First-principles data

tetragonal MoPd₅Au₂ (I4/mmm) | r²SCAN | bulk modulus: 186 GPa
tetragonal La₂Rh₄AgSb₃ (P4̄m2) | r²SCAN | bulk modulus: 125 GPa